YSc2In3N6 [Cm], neutral N vacancy (next to 3 In, 2 Sc and 1 Y), 24-atom cell, from the pure elements
functional: SevenNet-0 (machine-learned potential)
defect formation enthalpy ΔH_f: 2.22 eV

VMn2Se3 [#6], neutral native Mn interstitial, 24-atom cell, chemical potentials of the pure elements
functional: SevenNet-l3i5 (machine-learned potential)
remark: doubtful: it includes the strain energy of another functional's geometry
defect formation enthalpy ΔH_f: 0.40 eV

SrMg2Ti2O7 [#44], neutral O monovacancy (next to 2 Ti), 24-atom cell, chemical potentials of the pure elements
functional: HSE06
remark: doubtful: it includes the strain energy of another functional's geometry
defect formation enthalpy ΔH_f: 6.12 eV

K2Mo3As3 [#187], neutral native Mo interstitial, 32-atom cell, chemical potentials of the pure elements
functional: r2SCAN
defect formation enthalpy ΔH_f: 2.45 eV

double perovskite Cs2NaSbCl6 [Fm-3m], neutral Sb vacancy, 40-atom cell, from the pure elements
functional: SevenNet-0 (machine-learned potential)
defect formation enthalpy ΔH_f: 3.55 eV

ordered In0.5Ga0.25Al0.25As [#160], neutral Al antisite on the In site (site 1 of 2), 32-atom cell, chemical potentials of the pure elements
functional: r2SCAN
defect formation enthalpy ΔH_f: -0.55 eV

K2Na3AuO4 [#12], neutral native K interstitial, 30-atom cell, chemical potentials of the pure elements
functional: vdW-DF2
remark: doubtful: it includes the strain energy of another functional's geometry
defect formation enthalpy ΔH_f: 1.36 eV

ordered Sn1.5Si2.5Ge3C [#1], neutral Si monovacancy (site 1 of 5), 32-atom cell, chemical potentials of the pure elements
functional: r2SCAN
defect formation enthalpy ΔH_f: 0.72 eV

Y6RhIn2 [#189], neutral Y monovacancy (14-fold site), 27-atom cell, chemical potentials of the pure elements
functional: PBEsol
defect formation enthalpy ΔH_f: 1.93 eV

MnAu2Ga [#47], neutral Au monovacancy (site 2 of 2), 32-atom cell, chemical potentials of the pure elements
functional: PET-OMat-S (machine-learned potential)
defect formation enthalpy ΔH_f: 0.53 eV

Zr6GeSb2 [#157], neutral Sb monovacancy, 27-atom cell, chemical potentials of the pure elements
functional: HSE06
remark: doubtful: it includes the strain energy of another functional's geometry
defect formation enthalpy ΔH_f: 4.74 eV

CsRbTe [P4/nmm], neutral Te vacancy, 24-atom cell, from the pure elements
functional: r2SCAN
defect formation enthalpy ΔH_f: 4.12 eV

Pd12Au3Sb [#123], neutral Sb antisite on the Pd site (site 1 of 5), 32-atom cell, chemical potentials of the pure elements
functional: r2SCAN
remark: doubtful
defect formation enthalpy ΔH_f: -1.28 eV

FrLiMgTe2 [#119], neutral Li monovacancy, 25-atom cell, chemical potentials of the pure elements
functional: LDA
remark: doubtful: it includes the strain energy of another functional's geometry
defect formation enthalpy ΔH_f: 2.92 eV

Ba2CaTaO6 [#12], neutral Ba monovacancy, 30-atom cell, chemical potentials of the pure elements
functional: PBEsol
defect formation enthalpy ΔH_f: 9.04 eV

Ti2RuRh [#225], neutral Ti monovacancy, 32-atom cell, chemical potentials of the pure elements
functional: r2SCAN+rVV10
defect formation enthalpy ΔH_f: 2.08 eV

Cu2O3 [#65], neutral Cu monovacancy (site 2 of 3), supercell size: 30 atoms, chemical potential limit: Cu-rich
functional: GAM
remark: doubtful: it includes the strain energy of another functional's geometry
defect formation enthalpy ΔH_f: 2.68 eV

InGa5Sb6 [#146], neutral Sb monovacancy (site 2 of 4), 24-atom cell, chemical potentials of the pure elements
functional: r2SCAN+SOC
remark: doubtful: it includes the strain energy of another functional's geometry
defect formation enthalpy ΔH_f: 3.24 eV

MnCu4In [#186], neutral Cu antisite on the Mn site, 36-atom cell, chemical potentials of the pure elements
functional: HSE06
remark: doubtful: it includes the strain energy of another functional's geometry
defect formation enthalpy ΔH_f: 0.71 eV

Si7C5Ge2 [#44], neutral Si monovacancy (site 3 of 4), 28-atom cell, chemical potentials of the pure elements
functional: r2SCAN+SOC
remark: doubtful: it includes the strain energy of another functional's geometry
defect formation enthalpy ΔH_f: 0.80 eV

Ba3ZrTi2O9 [#38], neutral O monovacancy (next to 2 Ti), 30-atom cell, chemical potentials of the pure elements
functional: PBEsol
defect formation enthalpy ΔH_f: 5.88 eV

MgCd3Se4 [P3m1], neutral Cd vacancy (site 2 of 3), 32-atom cell, from the pure elements
functional: mBEEF
remark: doubtful: it includes the strain energy of another functional's geometry
defect formation enthalpy ΔH_f: 3.74 eV

Hf3S5Te [#157], neutral F interstitial defect, 27-atom cell, chemical potentials of the pure elements
functional: HSE06+D3(BJ)
remark: doubtful: it includes the strain energy of another functional's geometry
defect formation enthalpy ΔH_f: -1.56 eV

Nb7Ru [#139], neutral Ru monovacancy, supercell size: 32 atoms, chemical potential limit: Nb-rich
functional: PBEsol
defect formation enthalpy ΔH_f: 3.13 eV